| Crystal | Symmetry | System | Functional | Remark | Result |
|---|---|---|---|---|---|
| Cd<sub>3</sub>Zn<sub>4</sub>Se<sub>7</sub> | R3m | +2% biaxial strain in the (0001) plane | HSE06 hybrid DFT | - | calculated direct band gap 1.712 eV; strain energy 6.365 meV atom⁻¹; mean in-plane stress σ<sub>∥</sub> (positive = tensile) 1.947 GPa |
| TaRuCoAl | P4mm | - | DFT (PBEsol) | without LO-TO splitting | ω<sub>max</sub>(Γ) 374 cm-1 |